Computed values

Calculations on ordered Sc0.5Al0.5N (space group #123) (under an applied pressure of 8 GPa) with DFT-HSE06 yield a calculated minimum vertical band gap of 1.739 eV.

With DFT-PBEsol, we obtain for ordered Mg0.5Cd0.5SiSb0.5P1.5 (space group #1) a bulk modulus B of 68 GPa.